Computed values

We ran HSE06 hybrid DFT on Hf₃ZrTi₂Au₃Cu₃ (Cmm2) and found that its enthalpy of formation is -0.33 eV atom⁻¹.